Q: What does r2SCAN+U with the gap of HSE06, with independent particles give for MgMnF6 in R-3 (gap: HSE06, wavelength: 226, period: 91, width: 27, height: 137)?
A: The index of refraction of the film at 226 nm is 1.95 and the optical constant k of the film at 226 nm is 0.08.